Computed values

Mg–Tl pair (neutral atoms, isolated), lowest electronic state found, spin-unrestricted; scalar-relativistic r2SCAN; ⟨S^2⟩ at 0.25 Å separation 0.77; ⟨S^2⟩ at 0.3 Å separation 0.75; ⟨S^2⟩ at 0.35 Å separation 0.76; ⟨S^2⟩ at 0.4 Å separation 0.76; ⟨S^2⟩ at 0.45 Å separation 0.76; ⟨S^2⟩ at 0.5 Å separation 0.76
Ga–Ta pair (neutral atoms, isolated), lowest electronic state found, spin-unrestricted; scalar-relativistic r2SCAN; ⟨S^2⟩ at 0.35 Å separation 2.01; ⟨S^2⟩ at 0.4 Å separation 0.00; ⟨S^2⟩ at 0.45 Å separation 0.00; ⟨S^2⟩ at 0.5 Å separation 0.00; ⟨S^2⟩ at 0.6 Å separation 2.01; ⟨S^2⟩ at 0.7 Å separation 2.01
V–Ir pair (neutral atoms, isolated), lowest electronic state found, spin-unrestricted; scalar-relativistic r2SCAN; ⟨S^2⟩ at 0.7 Å separation 2.04; ⟨S^2⟩ at 0.8 Å separation 2.03; ⟨S^2⟩ at 0.9 Å separation 2.03; ⟨S^2⟩ at 1 Å separation 2.04; ⟨S^2⟩ at 1.1 Å separation 2.04; ⟨S^2⟩ at 1.2 Å separation 2.02
P–I pair (neutral atoms, isolated), lowest electronic state found, spin-unrestricted; scalar-relativistic r2SCAN; ⟨S^2⟩ at 0.25 Å separation 0.10; ⟨S^2⟩ at 0.3 Å separation 2.00; ⟨S^2⟩ at 0.35 Å separation 2.00; ⟨S^2⟩ at 0.4 Å separation 0.01; ⟨S^2⟩ at 0.45 Å separation 2.01; ⟨S^2⟩ at 0.5 Å separation 6.01
Hf–Ta pair (neutral atoms, isolated), lowest electronic state found, spin-unrestricted; scalar-relativistic r2SCAN; ⟨S^2⟩ at 0.4 Å separation 0.76; ⟨S^2⟩ at 0.45 Å separation 8.76; ⟨S^2⟩ at 0.5 Å separation 0.75; ⟨S^2⟩ at 0.6 Å separation 0.76; ⟨S^2⟩ at 0.7 Å separation 0.75; ⟨S^2⟩ at 0.8 Å separation 0.75
Nb–Ag pair (neutral atoms, isolated), lowest electronic state found, spin-unrestricted; scalar-relativistic r2SCAN; ⟨S^2⟩ at 1.3 Å separation 6.02; ⟨S^2⟩ at 1.4 Å separation 6.01; ⟨S^2⟩ at 1.5 Å separation 6.01; ⟨S^2⟩ at 1.6 Å separation 6.01; ⟨S^2⟩ at 1.8 Å separation 6.01; ⟨S^2⟩ at 2 Å separation 6.02